Simulation summary

According to HSE06+D3(BJ), SO₃ (space group P2₁/c) (+2% [001] uniaxial strain) has a calculated energy gap of 7.54 eV.

According to hybrid DFT (HSE06), SnPtSe₃ (space group P1̄) (P1̄ ordered phase) has a calculated energy gap of 0.39 eV.

At the MVS level, Mo₅MgSe₈ (space group F4̄3m) shows a calculated energy gap of 0.28 eV.

According to DFT (LDA), cubic BaFeO3 (space group Pm-3m) has a calculated energy gap of 0.00 eV.